## 5-layer stack of MoS2 in AbA CaC AcA CaC AcA stacking, sites lettered from the bottom, anions in capitals
rev-vdW-DF2 results
remark: not checked against measurements
atom-averaged electrostatic potential of layer 2 minus that of layer 1 (counting from the bottom): 69.9 mV
atom-averaged electrostatic potential of layer 3 minus that of layer 2 (counting from the bottom): -0.2 mV
atom-averaged electrostatic potential of layer 4 minus that of layer 3 (counting from the bottom): -0.1 mV
atom-averaged electrostatic potential of layer 5 minus that of layer 4 (counting from the bottom): -8.7 mV

## gas-phase ion-pair formation e⁻ + Nb(NtBu)H2 → Nb(NtBu)H⁺ + H⁻ + e⁻
ωB97M-V//ωB97X-D3(BJ) results
remark: not checked against measurements
reaction threshold energy from thermochemistry at 0 K: 8.76 eV

## a-SiO<sub>2</sub> surface, F surface density 4.1 nm⁻², ligand transfer F* + Si(CH3)4 → CH3* + SiF(CH3)3, which hands CH3 to a top Si atom (originally bonded to 3 O and 1 F), 1.45 nm² cell
transition-state theory on ωB97M-V//r2SCAN+rVV10 with a CCSD(T) cluster correction results
remark: r2SCAN+rVV10 missed its lab check on barriers; one patch of a glass that a learned potential made
log10 of the rate constant (s⁻¹) from the adsorbed state at 150 °C: -21.6
log10 of the rate constant (s⁻¹) from the adsorbed state at 250 °C: -15.1
log10 of the rate constant (s⁻¹) from the adsorbed state at 350 °C: -10.8

## the reaction MoCp(CO)2(NO)* → Mo(CO)2(NO)* + (Cp)* on Mo(110) precovered with 1.7 (Cp) per nm², 1.75 nm² cell
harmonic transition-state theory on r2SCAN+rVV10//rev-vdW-DF2 results
remark: the same calculation in rev-vdW-DF2 missed its lab check on clean surfaces' barriers; an adsorbed state may be short-lived; it may split as it lands; the barrier may be too high, as the path starts above the reactants' lowest state; may be too fast, as any rise to the separated fragments isn't counted
log10 k<sub>fwd</sub> (s⁻¹) at 200 °C: -18.1
log10 k<sub>fwd</sub> (s⁻¹) at 300 °C: -12.6
log10 k<sub>fwd</sub> (s⁻¹) at 400 °C: -8.8

## beta-trisilicon tetranitride, Os dopant on a Si site, net spin 2 μB at charge -4 and 1 μB at charge -5, in a metastable form at charge -4
hybrid DFT (HSE06) results
remark: one charge is never the lowest (negative U); an unsure charge correction
(4−/5−) CTL above the VBM: 4.12 eV
(4−/5−) CTL below the CBM: 1.65 eV

## cyclo[C(C)CHCHCHCH]* + O* → cyclo[C(C)CCHCHCH]* + OH* on Rh(111)
rev-vdW-DF2 results
C-H bond length in the transition state (breaking bond): 1.52 Å
transition-state H–O distance for the bond being formed: 1.17 Å
absolute value of the transition-state imaginary frequency, frozen slab: 1235 cm-1
net QTAIM charge on the adsorbate in the transition state: -1.09 e
zero-point energy correction to the forward activation energy: -0.16 eV

## bare, unpassivated (110) NiAl, C atom (bonded to H, C and S, and to Al of the surface; one of 2 alike) of intact adsorbed thiophene, coverage 1.08 per nm²
r2SCAN on r2SCAN+rVV10 geometries results
Q<sub>Bader</sub> of C (ground state): -0.60 e
Bader charge on C in the core-hole state, including the charge of the hole: -1.26 e
Bader electron gain ΔN of the adsorbate in response to core ionization (overestimates the transferred charge): 0.71

## 3C-SiC in F-43m, interstitial O, in the lowest form on its migration path
hybrid DFT (HSE06) results
remark: depends on the cell's size; not checked against measurements
relaxation volume in charge state 0: 10.1 Å3

## gas-phase reaction Se(NCO)2 → Se(NCO) + NCO
PBE0-D3(BJ) results
Se-N bond length to the leaving ligand in the reactant: 1.838 Å
summed Wiberg-Mayer bond order to the departing ligand: 0.86
relaxed bond force constant k<sub>relaxed</sub> for the bond that dissociates: 197 N/m
Q<sub>Bader</sub>(L), L = leaving ligand, reactant geometry: -0.46 e
electronic dissociation energy to frozen fragments: 262 kJ/mol

## gas-phase dissociation Ir(acac)(cod)⁺ → Ir(cod)⁺ + acac, acac: acetylacetonato, cod: 1,5-cyclooctadiene
ωB97M-V//ωB97X-D3(BJ) results
remark: not checked against measurements
E<sub>diss</sub> at 0 K: 4.27 eV

## the gas-phase reaction Ga(hfac)3 → Ga(hfac)2 + hfac, hfac: hexafluoroacetylacetonato
PBE0-D3(BJ) results
remark: not checked against measurements
DH_298 (bond dissociation enthalpy): 372.9 kJ/mol
ΔS of reaction at T = 298 K and p = 1 bar: 224 J/(mol K)

## H solute at the Σ3 (112)[1-10] STGB in fcc Al, most stable interstitial site, one solute atom per 0.78 nm²
DFT (r2SCAN) results
remark: this method missed its lab check
energy change on moving the solute from an interstitial site in bulk Al to the segregation site: -0.34 eV